[r²SCAN+rVV10] Si(SO4)2 (R-3): net spin moment = 0.00 μB per atom
[r²SCAN+U] cubic NaFe3O5 (#196): ΔH_f = -1.59 eV/atom
[DFT-r2SCAN] triclinic Ba4Zn3Fe2Si3O16 (#1): compression modulus = 75 GPa
[r²SCAN+rVV10] monoclinic MnTiTe2 (#14): calculated direct gap E_g^dir = 0.25 eV
[r²SCAN+rVV10] SrSnGe3 (R-3m): volume per atom = 26.7 Å³/atom
[HSE06 with spin-orbit coupling where it matters, over all directions] tetragonal MgGeAs2 (#122), carriers: electrons: effective mass of electrons = 0.12 m_0
[DFT-r2SCAN] monoclinic Hf4PtSi5 (#11): D_calc = 10.53 g/cm³, energy above the convex hull of competing phases = 60 meV/atom, atomization energy per atom = 6.25 eV/atom, DOS(E_F) = 0.20 per eV per atom
[DFT-r2SCAN] trigonal RaSnWO6 (#149): net spin moment = 0.00 μB per atom
[DFT-r2SCAN] orthorhombic MgBeH4 (#62): decomposition energy per H2 released = 0.28 eV per molecule, first-stage gravimetric H2 release capacity = 5.40 %
[DFT-r2SCAN] monoclinic K3HSe2O8 (#12): shear modulus μ = 14 GPa, elastic modulus (E) = 35 GPa
[r²SCAN+rVV10] (001) tetragonal Ba2OTe surface (#129): surface energy per unit area = 0.30 J/m^2
[r²SCAN+rVV10] RuPd3P5 (P63/mmc): ΔH_f = -0.29 eV/atom
[r²SCAN+rVV10] triclinic VSb2Se7 (#2): D_calc = 5.30 g/cm³, energy above the convex hull of competing phases = 34 meV/atom, atomization energy per atom = 3.31 eV/atom
[DFT-r2SCAN] orthorhombic TiSi2N4 (#62): volume per atom = 10.0 Å³/atom
[DFT-r2SCAN] hexagonal Ti4Cd3B6 (#187): D_calc = 6.34 g/cm³, energy above the convex hull of competing phases = 4 meV/atom, atomization energy per atom = 5.33 eV/atom, DOS(E_F) = 0.17 per eV per atom
[r²SCAN+rVV10] (001) orthorhombic Ba3Mn2As2Te2 surface (#62): surface energy per unit area = 0.64 J/m^2
[DFT-r2SCAN] (01-15) rhombohedral BaCa2MnPHF4 surface (#160) (remark: may be polar): surface energy per unit area = 0.59 J/m^2
[DFT-r2SCAN] orthorhombic NbInSn (#43): volume per atom = 20.8 Å³/atom
[DFT-r2SCAN] MnGaSi (Fdd2): site magnetic moment (max.) = 2.15 μ_B, magnetisation μ_0M = 0.00 T, energy by which FM order is favored over the best competing order = -170.5 meV per magnetic atom
[r²SCAN+rVV10] monoclinic La2Yb2Te5 (#11) (remark: the magnetic order is undecided): net spin moment = 0.01 μB per atom
[DFT-r2SCAN] orthorhombic TbH3 (#51): D_calc = 7.66 g/cm³; vs experimental value: TbH3 (hexagonal, P-3c1): density 6.81 g/cm³
[DFT-r2SCAN] triclinic CuRuO3 (#1): calculated band gap = 0.00 eV
[DFT-r2SCAN] monoclinic PdAl2O4 (#12): ΔH_f = -2.41 eV/atom
[DFT-r2SCAN] monoclinic Ho4TcGe (#11), treated as non-magnetic: ΔH_f = -0.40 eV/atom